According to HISS, N on O's site in monoclinic HfO2 (space group P21/c) (on the O site with 3 Hf neighbours at a mean 2.08 Å, net spin 0 μB at charge +5 and 1 μB at charge +4) (remark: it has rearranged away from the named sites; an unsure charge correction; such values missed their lab check) has a luminescence band width at 0 K for capture of an electron by the defect with charge +5 of 0.62 eV.